Calculated properties

amorphous 3:1:1 indium-gallium-zinc oxide, In atom (bonded to 6 O at 2.11 to 2.26 Å), defect-free, quenched sample 2 by LAK on r2SCAN geometries (remark: such values missed their lab check, which had only other elements; a learned potential made the glass) -> ¹¹⁵In nuclear quadrupole coupling constant (C_Q) 184 MHz
a-InZnO (In:Zn = 1:1), In atom (bonded to 6 O; 3.38 Å from the defect) at an O vacancy (charge +2; the missing O was bonded to 4 In; nearest metals In at 2.1 Å, In at 2.3 Å, In at 2.3 Å, In at 2.6 Å and Zn at 3.0 Å) by r2SCAN (remark: such values missed their lab check, which had only other elements; a learned potential made the glass) -> ¹¹⁵In nuclear quadrupole coupling constant (C_Q) 121 MHz, EFG asymmetry parameter η 0.80
am-InGaZnO4, In atom (bonded to 6 O; 3.94 Å from the defect) at an O vacancy holding one H (charge +1; as H on metal; the missing O was bonded to 2 In and 2 Zn; nearest metals Zn at 1.9 Å, In at 2.0 Å, In at 2.4 Å, Zn at 2.5 Å and Zn at 3.8 Å) by r2SCAN (remark: such values missed their lab check, which had only other elements; a learned potential made the glass) -> ¹¹⁵In nuclear quadrupole coupling constant (C_Q) -106 MHz, EFG asymmetry parameter η 0.68
a-InZnO (In:Zn = 1:5), In atom (bonded to 5 O; 3.12 Å from the defect) at interstitial H (charge +1; as a hydroxyl; nearest metals Zn at 2.4 Å, Zn at 2.5 Å, Zn at 2.6 Å, Zn at 2.6 Å and Zn at 2.7 Å) by LAK on r2SCAN geometries (remark: such values missed their lab check, which had only other elements; a learned potential made the glass; includes a lasting rearrangement of the glass) -> ¹¹⁵In nuclear quadrupole coupling constant (C_Q) -109 MHz
amorphous In-Ga-Zn oxide (In:Ga:Zn = 10:1:1), In atom (bonded to 6 O; 3.47 Å from the defect) at an O vacancy (charge 0; the missing O was bonded to 2 In and 1 Zn; nearest metals In at 1.7 Å, In at 1.9 Å, Zn at 2.1 Å, In at 3.4 Å and In at 3.5 Å) by r2SCAN (remark: such values missed their lab check, which had only other elements; a learned potential made the glass; it may ionize in a larger cell) -> ¹¹⁵In nuclear quadrupole coupling constant (C_Q) -86 MHz, EFG asymmetry parameter η 0.88
amorphous 1:1:2 indium-gallium-zinc oxide, In atom (bonded to 5 O; 1.83 Å from the defect) at an O vacancy (charge 0; the missing O was bonded to 1 In, 1 Ga and 2 Zn; nearest metals Ga at 1.7 Å, Zn at 1.7 Å, In at 1.8 Å, Zn at 2.3 Å and In at 3.4 Å) by LAK on r2SCAN geometries (remark: such values missed their lab check, which had only other elements; a learned potential made the glass; the sign means little, as η is near 1) -> ¹¹⁵In nuclear quadrupole coupling constant (C_Q) 198 MHz
amorphous 4:1:1 indium-gallium-zinc oxide, In atom (bonded to 5 O; 3.70 Å from the defect) at interstitial H (charge -1; as a hydroxyl; nearest metals Ga at 2.5 Å, In at 2.6 Å, In at 2.7 Å, Ga at 2.8 Å and In at 3.1 Å) by r2SCAN (remark: such values missed their lab check, which had only other elements; a learned potential made the glass; metals trap two of the electrons, and in HSE06 such forms are almost never as stable as charge +1; includes a lasting rearrangement of the glass) -> ¹¹⁵In nuclear quadrupole coupling constant (C_Q) 363 MHz, EFG asymmetry parameter η 0.82
am-In2O3, In atom (bonded to 6 O at 2.11 to 2.37 Å) (the lower in coupling of 2 such), defect-free, quenched sample 3 by r2SCAN with semicore states (remark: such values missed their lab check, which had only other elements; a learned potential made the glass) -> ¹¹⁵In nuclear quadrupole coupling constant (C_Q) -220 MHz